First-principles data

Formula  Space group  System  Method  Remark  Result
non-polar orthorhombic (Pbcn) HfO2 with Sr on 6.25% of the cation sites and W on 6.25% of the cation sites  -  stress-free, one quasi-random Hf28Sr2W2O64 cell  r2SCAN+rVV10  not checked against measurements  ΔE relative to the polar Pca2_1 phase 33.9 meV per formula unit
SnO2 in non-crystalline form  -  reaction Sn-O + CH3OH → Sn-OCH3 + H-O of one molecule with one Sn-O bond, post-reaction structure for one scissile bond (1.93 Å, chosen for a low TS), attacked Sn center bound to 5 O, leaving-group O to 2 Sn at 141° to the scissile bond  r2SCAN+rVV10  a learned potential made the glass; other bonds change too; the attacked bond doesn't fully break  interatomic distance from the attacked Sn center to the leaving-group O 2.19 Å; distance from the molecule-derived O to the attacked Sn site 2.02 Å; distance of the transferred hydrogen atom from the molecule's oxygen atom 2.60 Å; internuclear distance r from the migrating H to the leaving-group O 1.00 Å
amorphous ternary oxide containing indium and zinc in a mole ratio of 1 to 2  -  O atom (bonded to 1 In and 3 Zn; 2.75 Å from the defect) at an O vacancy holding one H (charge -1; as H on metal; the missing O was bonded to 1 In and 3 Zn; nearest metals Zn at 1.9 Å, Zn at 2.1 Å, In at 2.3 Å, Zn at 2.4 Å and Zn at 2.8 Å)  HSE06 on r2SCAN geometries  such values missed their lab check; a learned potential made the glass; it may ionize in a larger cell; metals trap two of the electrons, and in HSE06 such forms are almost never as stable as charge +1  ¹⁷O C_Q 1.91 MHz
Al3Sc  Pm-3m  L12 phase, uniaxially compressed along [100] with the remaining stresses relaxed to zero  RPBE  -  compressive load per unit instantaneous area at 10.8% axial shortening 16.3 GPa; compressive load per unit instantaneous area at 11.4% axial shortening 16.5 GPa; compressive load per unit instantaneous area at 11.7% axial shortening 16.3 GPa; compressive load per unit instantaneous area at 12% axial shortening 15.5 GPa; compressive load per unit instantaneous area at 14% axial shortening 10.4 GPa
amorphous ternary oxide containing gallium and zinc in a mole ratio of 1 to 5  -  O atom (neighbours Zn at 1.92 Å (which has 4 O), Zn at 1.93 Å (4 O), Zn at 2.00 Å (4 O), Zn at 2.03 Å (3 O); 6.33 Å from the defect) at an O vacancy holding one H (charge 0; as H on metal; the missing O was bonded to 2 Ga and 1 Zn; nearest metals Ga at 1.9 Å, Ga at 2.1 Å, Zn at 2.5 Å, Zn at 2.8 Å and Zn at 2.8 Å)  HSE06 on r2SCAN geometries  not checked against measurements; a learned potential made the glass; it may ionize in a larger cell; this form is never the stable one in HSE06  oxygen-17 isotropic hyperfine coupling (HFC) -72.5 MHz; ¹⁷O hyperfine tensor eigenvalue closest to zero -64.4 MHz; ¹⁷O HFC tensor principal value of intermediate magnitude -64.9 MHz; ¹⁷O hyperfine principal value (largest in magnitude) -88.3 MHz
amorphous ternary oxide containing indium and zinc in a mole ratio of 1 to 3  -  Zn atom (bonded to 4 O; 2.81 Å from the defect) at an O vacancy (charge +2; the missing O was bonded to 1 In and 3 Zn; nearest metals Zn at 2.1 Å, Zn at 2.1 Å, In at 2.5 Å, Zn at 2.8 Å and In at 3.3 Å)  HSE06 on r2SCAN geometries  such values missed their lab check; a learned potential made the glass  QCC C_Q for Zn-67 33.5 MHz
W(110) surface with a 1/2 ML (2×1) oxygen overlayer in threefold sites  -  Ti atom (in Cl3Ti; bonded to 3 Cl, and to 2 O of the surface) of the adsorbed product of the step TiCl4 → TiCl3* + Cl*, 0.88 nm⁻² coverage  RPBE ΔSCF on r2SCAN+rVV10 geometries  not checked against measurements; the product may have lower forms; less sure for a transition metal in a compound  XPS chemical shift of Ti 2p3/2 vs. Ti bonded to 4 Cl in TiCl4(g) (adsorbate-free surface work function added) -4.26 eV
a Mo vacancy near the interface of amorphous SiO2 on monolayer MoS2  -  3.1 Å into the monolayer MoS2 from interface 1, at a site bonded to 6 S  HSE06+D3(BJ)  one site in one model; a broken-symmetry spin state  net spin moment of the cell at charge 0 0.00 Bohr magnetons; d(S–S), shortest across the vacancy in the 0 charge state 2.02 Å; peak single-atom spin from Hirshfeld population analysis, on Mo, in the 0 charge state -0.52 Bohr magnetons
amorphous ternary oxide containing indium and zinc in a mole ratio of 1 to 5  -  O atom (bonded to 3 In and 1 Zn at 1.96 to 2.31 Å), quenched, defect-free, sample ID 3  HSE06 on r2SCAN geometries  such values missed their lab check; a learned potential made the glass  ¹⁷O C_Q 1.78 MHz
O-doped AlP (F-43m, 6.25% of P sites substituted, 1.5×10²¹ cm⁻³)  -  regular array of uncharged dopant atoms, r2SCAN-optimized cell of the undoped host, site point group 3m, spin-orbit effects omitted  TASK on r2SCAN geometries  not checked against measurements  calculated centre of gravity of the majority-spin impurity band in the band gap above the top of the valence band 1.61 eV; calculated energy of the in-gap impurity band bottom in the majority-spin channel with respect to the valence band edge 1.31 eV; calculated E_top − E_VBM of the majority-spin in-gap impurity band 1.69 eV; in-gap impurity band filling (majority spin) 100 %; fraction of the majority-spin in-gap impurity band localized on O 14 %; contribution of the atoms neighboring O to the majority-spin in-gap impurity band 36 %
Al(CH3)2 adsorbed on the Cl-precovered (5.9 nm⁻²), Al/Rh-terminated RhAl(110) surface  -  supercell area of 1.01 nm²  r2SCAN+rVV10//rev-vdW-DF2  the same calculation in rev-vdW-DF2 missed its lab check on clean surfaces  formation energy referenced to solid Al and gas-phase CH4 and H2 -0.30 eV; adsorption energy relative to that on the clean surface (positive = destabilized) -0.08 eV
surface-hydroxylated anatase TiO2(001) (4.7 OH_t/nm²)  -  Cl atom (bonded to Si; accepting an H bond from O) of intact adsorbed SiH2Cl2, 0.78 nm⁻² coverage  r2SCAN ΔSCF on r2SCAN+rVV10 geometries  its lab check passed, but had no case like this; the real surface's full reconstruction is left out; partly dissociated, with a bond stretched by over 18%  Cl 2p3/2 binding energy (referenced to the vacuum level of the adsorbate-free surface, calibrated to one measured line) 205.35 eV
initially bare Si(100), with buckled dimers (p(2×2)), after adding 13.5 F per nm²  -  one impact of a neutral 15 eV Ar atom, incident along the normal, aimed at a point 0.1 Å from the middle of the widest gap between the top atoms, on a line that passes 1.44 Å from F 0.5 Å below the top and 0.89 Å from Si 3.5 Å below the top, slab at 0 K, depths below the host's highest atom, negative above it  r2SCAN molecular dynamics  one trajectory, not a mean  instantaneous penetration depth of the projectile at 51.2 fs 0.79 Å; instantaneous penetration depth of the projectile at 62.1 fs 1.36 Å; instantaneous penetration depth of the projectile at 67.8 fs 1.57 Å; instantaneous penetration depth of the projectile at 94.8 fs 1.77 Å; instantaneous penetration depth of the projectile at 184.8 fs -0.01 Å; instantaneous penetration depth of the projectile at 247.8 fs -1.90 Å
amorphous ternary oxide containing indium and gallium in a mole ratio of 1 to 5  -  O atom (bonded to 3 Ga at 1.88 to 1.91 Å), quenched, defect-free, sample ID 8  r²SCAN  such values missed their lab check; a learned potential made the glass  ¹⁷O C_Q 5.73 MHz; EFG asymmetry parameter η 0.83
wurtzite AlN  P63mc  Co replacing Al, charge +1, spin 5/2, about C3v symmetry, nucleus: Al with 4 N at 1.89 Å, 4.99 Å from the atom with the most spin  DD-PBE0 on HSE06 geometries  the isotropic part lacks core polarization  ²⁷Al Fermi contact coupling A_iso 0.20 MHz; b(²⁷Al) = (A∥ − A_iso)/2 0.16 MHz
Co(tmeda)Cl2* + B* -> Co(tmeda)Cl* + BCl* on the (0001) surface of cobalt  -  tmeda: tetramethylethylenediamine  harmonic transition-state theory on optB88-vdW//rev-vdW-DF2  the same calculation in rev-vdW-DF2 missed its lab check on barriers; a bond is so stretched that an adsorbate may be little more than its pieces; the path may not begin at the reactant's pose; only an estimate, as no saddle converged; further bonds break past the saddle  log10 k_fwd (s⁻¹ per site, unit coverages) at 200 °C 2.8; log10 k_fwd (s⁻¹ per site, unit coverages) at 300 °C 4.6; log10 k_fwd (s⁻¹ per site, unit coverages) at 400 °C 5.9